{"compound": "hexagonal NSc3Te3", "space_group": "#189", "method": "PBEsol", "computed energy band gap [eV]": 0.00}
{"compound": "TlNaBa2I6", "space_group": "P4/mmm", "method": "HSE06@PBE", "computed energy band gap [eV]": 3.20}